First-principles data

At the PET-OMat-S (machine-learned potential) level, HgCdS2 in R3m (P = 1.5 GPa) (remark: without LO-TO splitting) shows a highest-frequency Γ mode without LO–TO splitting of 289 1/cm. At the HSE06 level, GaPt2Zr2Sb in I-42d shows a computed Eg of 1.41 eV.